{"formula": "gas-phase reaction AlCl2(OEt) → AlCl2(OH) + C2H4", "xc": "PBE0-D3(BJ)", "absolute wavenumber of the transition state's imaginary normal mode [cm-1]": 1805, "length of the C-H bond being cleaved at the first-order saddle point [Å]": 1.331, "length of the O-C bond being cleaved at the first-order saddle point [Å]": 1.972, "forming O-H bond length in the transition state [Å]": 1.326}
{"formula": "gaseous Ir(allyl)(chd)", "case": "chd: 1,3-cyclohexadiene", "xc": "ωB97M-V//PBE0-D3(BJ)", "spin multiplicity 2S+1 of the electronic ground state": 1}